DFT results

La3BO3N2 (Pnma) was studied in r²SCAN, where its computed E$_g$ equals 1.50 eV.

A (21-30)-oriented surface of Sc$_4$GeN$_3$ (#194) was studied in r²SCAN (remark: on (21−30), with the saddle 0.18 eV below the gas), where its activation barrier E$_a$ for dissociative adsorption of H$_2$(g) calculated with the r2SCAN functional equals 0 eV.

In$_5$LiTe$_8$ (#111) was studied in r2SCAN+rVV10, where its mass per unit volume equals 5.44 g/cm³, its formation energy with respect to competing phases equals 6 meV per atom and its cohesive energy E$_c$ equals 3.00 eV per atom.

Within r²SCAN, ThMn4Al8 (I4/mmm) is found to have a mean atomic volume of 16.0 Å³ per atom.

Sn(SeO$_4$)$_2$ (tin(IV) selenate) (#147) was studied in r²SCAN, where its mass per unit volume equals 4.28 g/cm³, its formation energy with respect to competing phases equals 58 meV per atom and its cohesive energy E$_c$ equals 3.70 eV per atom.

HgAg$_2$SiTeS$_3$ (#8) (element: S) was studied in r²SCAN, where its mean screening shift of the S 2p3/2 core level equals 0.42 eV.

Within r²SCAN, a (1 1 0)-oriented surface of Ga$_2$Ni$_3$Nb$_3$ (#63) (non-spin-polarized) is found to have a vacuum work function of 3.76 eV.

A (1 0 0)-oriented surface of Ni$_3$CoSi$_8$ (#221) (non-spin-polarized) was studied in RPBE, where its surface energy per unit area equals 1.47 J/m^2.

2H-barium nickelate (#194) was studied in r²SCAN, where its self-trapped hole level depth equals 0.76 eV, its STH binding energy equals 0.25 eV and its O-site self-trapped hole (STH) level above the valence band edge equals 0.00 eV.

Within r²SCAN, the (012) surface of SrZnO2 (Pnma) is found to have a surface energy per unit area of 1.10 J/m^2.

Within HSE, CeCa$_2$O$_4$ (#55) is found to have a computed E$_g$ (direct) of 4.17 eV and a computed SOC-corrected band gap of 3.99 eV.

Within r²SCAN, BiSrLi (#62) is found to have a mass per unit volume of 5.79 g/cm³, a formation energy with respect to competing phases of -77 meV per atom and a cohesive energy E$_c$ of 2.89 eV per atom.